DFT (r2SCAN) gives calcium peroxide (CaO$_2$) in I4/mmm a theoretical band gap of 3.63 eV.

hybrid DFT (HSE06) gives MgSbF$_5$ in P4/n a theoretical band gap of 6.49 eV.

r2SCAN+U gives Li$_2$Ni$_2$Mo$_3$O$_{12}$ in C2/c a theoretical band gap of 3.68 eV.

hybrid DFT (HSE06) gives In$_8$Ga$_{16}$PN$_{23}$ in Pm a theoretical band gap of 1.91 eV.

hybrid DFT (HSE06) predicts that Na$_2$LiSbTe$_3$ in P2$_1$3 has a theoretical band gap of 2.03 eV.

DFT (r2SCAN) predicts that La$_2$NiGeO$_6$ in R$\bar{3}$ has a theoretical band gap of 2.56 eV.

hybrid DFT (HSE06) gives Mo3P in I-42m a theoretical band gap of 0.00 eV. As measured, Mo3P (I-42m) has a band gap of 0 eV (a metal, no gap).

DFT (r2SCAN) predicts that TiTaSi$_4$ in F222 has a theoretical band gap of 0.00 eV.

DFT (r2SCAN) gives Mo3Ge2Si4 in P4/nmm a theoretical band gap of 0.00 eV.

DFT (r2SCAN) predicts that Hf3GeO8 in P-1 has a theoretical band gap of 4.25 eV.

hybrid DFT (HSE06) predicts that KAgV2F12 in R-3 has a theoretical band gap of 3.16 eV.

DFT (r2SCAN) gives ThCr$_2$Si$_2$ in I4/mmm a theoretical band gap of 0.00 eV.